First-principles data

| compound | case | method | remark | log10 of the uptake rate on Cu(111) over that on HfO2 (250 °C) | log10 of the uptake rate on Cu(111) over that on HfO2 (350 °C) |
|---|---|---|---|---|---|
| bare Cu(111) versus amorphous HfO2 with 6.7 OH per nm² | initial uptake of HfI4 after the inhibitor acetylacetone (enol) (100 Pa; a layer with a one-molecule gap in each cell wherever it stays), precursor at 10 Pa | transition-state theory on optB88-vdW//r2SCAN+rVV10 (no better than guessing on published processes) | r2SCAN+rVV10 missed its lab check on sticking probabilities; first steps on ideal surfaces, not a film's selectivity; one patch of a glass that a learned potential made; this approach missed its lab check on selectivity; uptake on Cu(111) may be too high; uptake on HfO2 is rough | 3.6 | 3.1 |